Q: What does r²SCAN+rVV10 give for ZnSnS (zinc tin sulfide) in P2_1?
A: The calculated Eg is 0.00 eV.

Q: What does r²SCANh give for P2S6Ti in Fdd2?
A: The calculated Eg is 2.29 eV.

Task: estimate the r²SCAN+rVV10 result for Bi2S5Si in P-1.
Answer: calculated Eg 1.83 eV

Q: What does DFT-HSE06 give for K2Na2CdP2 (potassium sodium cadmium phosphide) in R-3m?
A: The calculated Eg is 1.28 eV.